DFT results

rev-vdW-DF2 run on the transition state for diffusion of O into the Ru/Si-terminated CsCl-type RuSi(110) surface, the most weakly bound atom of an adsorbed layer of 9.6 O atoms/nm² (7 per cell), with the others left on the surface, between its most stable site up to 2.15 Å deep and that 2.15 to 4.3 Å deep (remark: the layer reconstructs the surface, and other reconstructions may be lower; a whole plane shifted sideways, so it may depend on the slab's size; the saddle leads to a state with another adatom moved) finished: z(O) − z(top atoms of clean surface) = -1.81 angstrom, d_min(O–Si) = 1.70 angstrom, d_min(O–Ru) = 1.98 angstrom, distance from O to its nearest O neighbor in the adlayer = 3.23 angstrom, Bader charge on O = -1.28 e
rev-vdW-DF2 run on oxygen interstitial in the subsurface region of Ir(100), 1.7 oxygen atoms per nm², in the most stable of the sites lying 2.15 to 4.3 Å under the surface (remark: the real surface reconstructs, unlike this one) finished: z(O) − z(top atoms of clean surface) = -2.71 angstrom, d_min(O–Ir) = 1.96 angstrom, Bader charge on O = -0.85 e
rev-vdW-DF2 run on TS for O penetration into the Co/Si-terminated CoSi(100) surface, most weakly bound O adatom at a coverage of 5.1 atoms/nm² (4 per cell), the rest remaining adsorbed, between its most stable surface site and its most stable subsurface site within 2.15 Å of the surface (remark: the saddle leads to a state with another adatom moved) finished: z(O) − z(top atoms of clean surface) = -0.42 angstrom, d_min(O–Si) = 1.76 angstrom, d_min(O–Co) = 1.92 angstrom, distance from O to its nearest O neighbor in the adlayer = 2.40 angstrom, Bader charge on O = -1.47 e
rev-vdW-DF2 run on oxygen interstitial in the subsurface region of Pt(111), O coverage 4.2 atoms/nm² (2 per cell), most weakly bound atom at its most stable subsurface site within 2.15 Å of the surface, the rest staying adsorbed finished: z(O) − z(top atoms of clean surface) = -0.30 angstrom, d_min(O–Pt) = 1.95 angstrom, distance from O to its nearest O neighbor in the adlayer = 3.92 angstrom, Bader charge on O = -0.77 e